Simulation summary

- AsS [Cmc21], at 4.5 GPa: LDA (remark: doubtful: it includes the strain energy of another functional's geometry) ΔH relative to C2/c 93.48 meV/atom